DFT results

hexagonal gadolinium oxysulfide by DFT-HSE06 => net magnetic moment 2.80 μB per atom
tetragonal LiMg2NTe (#123) by HSE12 => volume 15.7 Å³ per atom
tetragonal TiNiSb (#129) by DFT-HSE06 => bulk modulus 138 GPa
orthorhombic ordered In0.75Ga0.25Sb (#38) by PET-MAD-S 1.6+D3(BJ) (machine-learned potential) => shear modulus (Hill average) 21.76 GPa, Young's modulus (Hill average) 56.21 GPa, Poisson's ratio (Hill average) 0.291, Vickers hardness (empirical estimate) 3.286 GPa, longitudinal speed of sound in a polycrystal 3.607 km/s, transverse speed of sound in a polycrystal 1.957 km/s
rhombohedral lanthanum(III) selenide (#167) by GW (G0W0 from r2SCAN) => calculated smallest direct gap 3.787 eV [lab value: La2Se3 (I-43d): band gap 2.3 eV]
cubic Li3SH (#221) by DFT-PBEsol (remark: without LO-TO splitting) => highest zone-center phonon frequency 1025 cm⁻¹
orthorhombic YPb2 (#63) by DFT-HSE06 => calculated band gap 0.00 eV
orthorhombic AgAu2Cu5 (#65) by PET-MAD-S 1.6 (machine-learned potential) => shear modulus (Hill average) 44.38 GPa, Young's modulus (Hill average) 119.6 GPa, highest zone-centre vibration of the computed cell 206.6 cm⁻¹, energy of mixing from Au3Cu5 and Ag3Cu5 in the Cmmm structure -15.16 meV/atom, Poisson's ratio (Hill average) 0.347, longitudinal speed of sound in a polycrystal 3.928 km/s
trigonal AgIr2Sn2 (#164) by DFT-PBEsol => resistivity at 300 K 15.4 μΩ cm
monoclinic InGaAlN3 (#8) by PBEsol on HSE06 bands + SOC => electron mobility at 300 K (mean over directions) 1015 cm²/(V s), electron mobility at 300 K (in the strained plane, on average) 1020 cm²/(V s), electron mobility at 300 K (normal to the strained plane) 1005 cm²/(V s), hole mobility at 300 K (mean over directions) 41.80 cm²/(V s), hole mobility at 300 K (in the strained plane, on average) 11.52 cm²/(V s), hole mobility at 300 K (normal to the strained plane) 102.4 cm²/(V s)
cubic copper selenophosphate (#215), -0.5% isotropic strain within the (001) plane by SevenNet-l3i5 (machine-learned potential) (remark: without LO-TO splitting) => highest zone-center phonon frequency 274 cm⁻¹
Hf2Ta2CN2 (Imm2) by DFT-PBEsol (remark: without LO-TO splitting) => highest zone-center phonon frequency 639 cm⁻¹
hexagonal YPtGe (#186) by DFT-r2SCAN (remark: doubtful) => bulk modulus 112 GPa
Sb2Se2Te (R-3m), -2% uniaxial strain along [11-20] by r2SCAN+D3(BJ) => calculated smallest direct gap 0.548 eV
rhombohedral Se4O9 (#148) by DD-PBE0 => calculated band gap 3.10 eV
HfZn2Ge (P4/mmm) by DFT-HSE06 => volume 16.4 Å³ per atom
KB2NbO6 (R-3) by DFT-PBEsol (remark: without LO-TO splitting) => highest zone-center phonon frequency 1212 cm⁻¹
AgAlC4N4 (P-43m) by WC => volume 23.2 Å³ per atom
TaRhAl (Imma) by DFT-PBEsol => volume 14.9 Å³ per atom
orthorhombic BiSbO3 (#33), +3% [100] uniaxial strain by HSE06+BSE => refractive index at 589 nm with excitons 2.486
K2PdH6 (Fm-3m) by DFT-r2SCAN (remark: doubtful) => hole mass (harmonic mean over directions) 2.700 m_e
orthorhombic LiC (#71) by DFT (LDA) => calculated band gap 3.22 eV
orthorhombic MnInSn (#47) by DFT-r2SCAN => formation energy 0.03 eV per atom
In2PbCl2Br2 (C2/m) by SCAN+rVV10 => mean electron effective mass 0.58 electron masses